Compound & System & Method & Remark & Result \\
\hline
Ta(110) surface, no adsorbates or surface termination groups & reaction Me* + H* → CH4 (ligand's removal by adsorbed hydrogen; following CH4 → Me* + H*), 1.23 nm² surface cell & transition-state theory on RPBE//r2SCAN+rVV10 & not checked against measurements & log10 of the rate constant in s⁻¹ at 100 °C -11.0; log10 of the rate constant in s⁻¹ at 200 °C -5.7; log10 of the rate constant in s⁻¹ at 300 °C -2.2; log10 of the rate constant in s⁻¹ at 400 °C 0.3 \\
self-trapped holes (a peroxide at charge +2) in amorphous In-Ga-Zn oxide (In:Ga:Zn = 2:3:1) & - & r2SCAN meta-GGA & a learned potential made the glass; not checked against measurements, and a related check on crystals missed & standard deviation of the transition level ε(+2/0) over sites at the valence band maximum 0.24 eV; standard deviation of the (+2/0) charge transition level above the VBM, across sites at the top of the valence band 0.19 eV \\